[PBEsol on rescaled r2SCAN geometries] excess hydrogen atom in a-Pd78Cu6Si16, single-cell value, strongest binding site, Pd neighbor distances 1.80/1.84/1.92/1.99 Å, w/o ZPE (remark: the same calculation in r2SCAN missed its lab check on diffusion barriers; a learned potential made the glass): solution energy Es per dissolved atom at the energetically preferred site, from H2 gas = -0.46 eV
[RPBE on rescaled r2SCAN geometries] excess nitrogen atom in a-Ru50Ta50, in one cell, at the most stable site, with nearby atoms Ta 2.03, Ta 2.07, Ta 2.15, Ta 2.22, Ta 2.22 Å away, without zero-point energy (remark: not checked against measurements; a learned potential made the glass): solution energy Es per dissolved atom at the energetically preferred site, from N2 gas = -1.42 eV